Calculated properties

Crystal, Functional, Remark, Result
"melt-quenched amorphous La–Bi–Ti–Si–O (13.5 at.% La, 11.2 at.% Bi, 8.6 at.% Ti, 4.1 at.% Si and 62.5 at.% O)", r2SCAN+rVV10, a learned potential made the glass, density ρ 6.300 g cm⁻³; Young modulus 75.8 GPa; average cation CN 5.79; bond length (mean) 2.263 angstrom; formation energy relative to the pure elements -2.91 eV atom⁻¹
amorphous Co44B24Fe16P16, DFT (r2SCAN), a learned potential made the glass, density ρ 7.217 g cm⁻³; average atomic coordination 11.0; bond length (mean) 2.355 angstrom; formation energy relative to the pure elements -0.123 eV atom⁻¹